Simulation summary

gaseous W(N2), name: (dinitrogen)tungsten by PBE0-D3(BJ)//ωB97X-D3(BJ) (remark: a ground state's spin is unsure) => ΔE_elec (septet minus quintet) -0.05 eV
CNH2 adsorbed on Al-terminated Al3Ti(110) by r2SCAN+rVV10//rev-vdW-DF2 (remark: the same calculation in rev-vdW-DF2 missed its lab check) => energy of formation from CH4(g), NH3(g) and H2(g) 1.87 eV
Sn2LaLi in Cmcm, r2SCAN structure, axes c < a < b by LAK => average Fermi velocity 6.96 ×10⁵ m/s
interstitial C at the coincidence interface of Al-terminated θ-CuAl2(001) with TiN(001), one solute atom per 0.72 nm², matched at 1:4 surface cells, rotated by 0°, TiN strained by 0.3% and 0.3% by RPBE (remark: not checked against measurements; an idealized interface, with no sites tried inside the TiN) => E_seg at the most stable site, relative to a bulk CuAl2 interstitial site (negative = bound) 0.11 eV